Computed values

Crystal, Symmetry, Case, Functional, Energy of formation [eV per atom]
tungsten digermanide (WGe₂), #139, ISPIN = 1, r2SCAN meta-GGA, 0.13